Calculated properties

At the DFT (r2SCAN) level, Pd3AuSb8 (R-3) shows a closest Pd–Sb contact distance of 2.69 Å and a closest Au–Sb contact distance of 2.79 Å.
According to DFT (r2SCAN), Mg8IrIn2 (Immm) has a closest Mg–Ir contact distance of 2.62 Å, a closest Mg–In contact distance of 2.96 Å and a closest Mg–Mg contact distance of 2.96 Å.
At the DFT (r2SCAN) level, ScPt4ZnGa2 (P4/mmm) shows a closest Pt–Ga contact distance of 2.70 Å, a closest Pt–Zn contact distance of 2.70 Å and a closest Sc–Pt contact distance of 2.74 Å.
At the DFT (r2SCAN) level, Ba2Pd4Al3 (Cmce) shows a closest Pd–Al contact distance of 2.54 Å and a closest Ba–Pd contact distance of 3.03 Å.
At the DFT (r2SCAN) level, Na4Cr3USe8 (R-3m) shows a closest Cr–Se contact distance of 2.61 Å, a closest U–Se contact distance of 2.81 Å and a closest Na–Se contact distance of 2.85 Å.
At the DFT (r2SCAN) level, Ca4GeS5 (I4) shows a closest Ge–S contact distance of 2.39 Å and a closest Ca–S contact distance of 2.82 Å.
At the DFT (r2SCAN) level, Sc2Mn3Fe (Cmcm) shows a closest Mn–Fe contact distance of 2.50 Å, a closest Mn–Mn contact distance of 2.50 Å and a closest Sc–Mn contact distance of 2.93 Å.
According to r2SCAN+rVV10, C28H28CdCl2N8 (P-1) has a closest C–H contact distance of 1.08 Å, a closest C–N contact distance of 1.32 Å, a closest C–C contact distance of 1.37 Å, a closest Cd–N contact distance of 2.34 Å and a closest H–Cl contact distance of 2.49 Å.
According to DFT (r2SCAN), copper aluminum oxide (I-42d) has a closest Al–O contact distance of 1.76 Å and a closest Cu–O contact distance of 2.11 Å.
According to DFT (r2SCAN), Li4Tm3YSe8 (R-3m) has a closest Li–Se contact distance of 2.81 Å, a closest Tm–Se contact distance of 2.82 Å and a closest Y–Se contact distance of 2.85 Å.
According to DFT (r2SCAN), RbTlGeO2S (P-1) has a closest Ge–O contact distance of 1.72 Å, a closest Ge–S contact distance of 2.16 Å, a closest Tl–O contact distance of 2.55 Å and a closest Rb–O contact distance of 2.95 Å.
At the DFT (r2SCAN) level, YMg4Rh5 (P4/mmm) shows a closest Mg–Rh contact distance of 2.68 Å and a closest Y–Rh contact distance of 2.86 Å.
According to r2SCAN+U, BaCr3(BO3)4 (R32) has a closest B–O contact distance of 1.35 Å, a closest Cr–O contact distance of 1.88 Å and a closest Ba–O contact distance of 2.57 Å.
At the DFT (r2SCAN) level, YTiSbO6 (P312) shows a closest Ti–O contact distance of 1.97 Å, a closest Sb–O contact distance of 1.98 Å and a closest Y–O contact distance of 2.31 Å.
At the DFT (r2SCAN) level, TiMnRh6 (P4/mmm) shows a closest Rh–Rh contact distance of 2.69 Å, a closest Mn–Rh contact distance of 2.70 Å and a closest Ti–Rh contact distance of 2.70 Å.
According to r2SCAN+rVV10, Zr5P2Te4 (R-3m) has a closest Zr–P contact distance of 2.59 Å and a closest Zr–Te contact distance of 2.91 Å.
At the DFT (r2SCAN) level, SrNi3Zn6 (R3m) shows a closest Ni–Zn contact distance of 2.36 Å and a closest Sr–Ni contact distance of 2.75 Å.
At the DFT (r2SCAN) level, CuAg5 (C2/m) shows a closest Cu–Ag contact distance of 2.72 Å and a closest Ag–Ag contact distance of 2.79 Å.
According to DFT (r2SCAN), LaRhAu2 (I4/mmm) has a closest Au–Au contact distance of 2.85 Å and a closest La–Rh contact distance of 2.85 Å.
At the r2SCAN+rVV10 level, SnAs4S7 (P21/m) shows a closest As–S contact distance of 2.23 Å and a closest Sn–S contact distance of 2.66 Å.
At the DFT (r2SCAN) level, MgNbIr2 (I4/mmm) shows a closest Mg–Ir contact distance of 2.73 Å and a closest Nb–Ir contact distance of 2.73 Å.
At the DFT (r2SCAN) level, RhAu3Zn4 (P4/mmm) shows a closest Rh–Zn contact distance of 2.59 Å and a closest Au–Zn contact distance of 2.72 Å.
According to DFT (r2SCAN), Li2MgGeS4 (Pmn21) has a closest Ge–S contact distance of 2.22 Å, a closest Li–S contact distance of 2.39 Å and a closest Mg–S contact distance of 2.44 Å.
At the r2SCAN+rVV10 level, NiSnSe4 (C2/m) shows a closest Ni–Se contact distance of 2.43 Å and a closest Sn–Se contact distance of 2.67 Å.